{"formula": "ordered Al0.625In0.375Sb0.5As0.5", "sg": "#8", "xc": "PBEsol", "ΔE_f [eV atom⁻¹]": 0.0}
{"formula": "ordered BeZn0.5Hg0.5S2", "sg": "#6", "xc": "PBEsol+D3", "ΔE_f [eV atom⁻¹]": -0.8}
{"formula": "Ba3SiO5", "sg": "#215", "xc": "r²SCAN", "ΔE_f [eV atom⁻¹]": -3.1}
{"formula": "Ti4Ag3Au5", "sg": "Imm2", "xc": "OFR2", "remark": "doubtful: it includes the strain energy of another functional's geometry", "ΔE_f [eV atom⁻¹]": -0.2}
{"formula": "Mg2Ru2P", "sg": "P4/mbm", "xc": "HSE06", "remark": "doubtful: it includes the strain energy of another functional's geometry", "ΔE_f [eV atom⁻¹]": -0.5}
{"formula": "Ag3AuSb4Te4", "sg": "Cm", "xc": "PBEsol", "ΔE_f [eV atom⁻¹]": 0.0}
{"formula": "HfZr5AlAs2", "sg": "Amm2", "xc": "r²SCAN", "ΔE_f [eV atom⁻¹]": -0.8}
{"formula": "Bi3AsSe3", "sg": "P21/m", "xc": "PBEsol", "ΔE_f [eV atom⁻¹]": -0.2}